DFT results

Calculations on HfZrNbN3 in I4mm, no. 107 with PET-OMat-S (machine-learned potential) yield an atomic volume of 11.7 A^3/atom.
With DFT (r2SCAN), we obtain for NaZnH3 in Pm-3m, no. 221 an atomic volume of 9.6 A^3/atom.
With DFT-PBEsol, we obtain for Sr3ZrHf2O9 in Cmmm, no. 65 an atomic volume of 13.9 A^3/atom.
With DFT-PBEsol, we obtain for GeSiN2O in Cm, no. 8 an atomic volume of 12.8 A^3/atom.